DFT results

According to DFT-r2SCAN, CsNb(PO4)2 (space group #12) has a 5p orbital population per Cs atom (occupied states) of 6.0, an occupied Cs 5p band center relative to the valence band maximum of -5.18 eV, a 4d orbital population per Nb atom (occupied states) of 2.5, an occupied Nb 4d band center relative to the valence band maximum of -4.73 eV, a 3p orbital population per P atom (occupied states) of 1.0 and an occupied P 3p band center relative to the valence band maximum of -4.90 eV.

At the r²SCAN+rVV10 level, C14H32I4P2Se2 (space group P-1) shows a B_0 of 11 GPa.

According to r²SCAN+rVV10, TaV2Se6 (space group #12) has an electronic density of states N(E_F) with SO coupling of 0.21 per eV per atom.

According to r²SCAN+rVV10 shifted to the HSE06 gap, YSeI (space group #59) has a long-wavelength index of refraction of 2.26, a high-frequency dielectric constant of 5.13, a real refractive index (589 nm) of 2.40, a long-wavelength refractive-index anisotropy of 0.094, a Δn at 589 nm of 0.132 and an Abbe value of 12.